crystal, symmetry, system, method, result, experiment
InGaPSb, Pmm2, -1.6% biaxial strain in the (001) plane, PBE, lattice constant a 4.186 Å; lattice constant b 4.244 Å; lattice constant c 6.215 Å; density 5.073 g/cm³; mean distance to the nearest neighbour 2.541 Å; shortest distance from In to its first shell of neighbours 2.593 Å, -
Tl2CoFeF7, Imma, -, PBE+U, lattice constant a 7.794 Å; lattice constant b 10.82 Å; lattice constant c 8.433 Å, -
ZrTaGe2, Pmm2, pressurized to 2.5 GPa, PBEsol, lattice constant a 3.033 Å; lattice constant b 4.306 Å; lattice constant c 5.323 Å; density 9.972 g/cm³; mean distance to the nearest neighbour 2.763 Å; shortest distance from Zr to its first shell of neighbours 2.809 Å, -
NaLaZr2O6, Fm-3m, -, r2SCAN, lattice constant a 8.238 Å; density 5.232 g/cm³; mean distance to the nearest neighbour 2.230 Å, -
Pt2NiCu3, Cm, -, PBEsol, lattice constant a 13.27 Å; lattice constant b 2.667 Å; lattice constant c 4.439 Å; density 14.14 g/cm³; mean distance to the nearest neighbour 2.541 Å; β of the conventional cell 107.0 °, -
MgZn4O5, R3m, +1% biaxial strain parallel to (0001), PBEsol, lattice constant a 3.255 Å; lattice constant c 39.00 Å; density 5.093 g/cm³; mean distance to the nearest neighbour 1.975 Å; shortest distance from Zn to its first shell of neighbours 1.972 Å; longest distance from Zn to its first shell of neighbours 1.986 Å, -
Ca3Mn4Ge4, I-43m, -, PBE, lattice constant a 7.485 Å, -
rutile-type ZrO2, P42/mnm, -, PBEsol, lattice constant a 4.854 Å; lattice constant c 3.243 Å; density 5.356 g/cm³; mean distance to the nearest neighbour 2.098 Å; shortest distance from O to its first shell of neighbours 2.098 Å; longest distance from O to its first shell of neighbours 2.100 Å, ZrO2 (phase not stated): density 5.89 g/cm³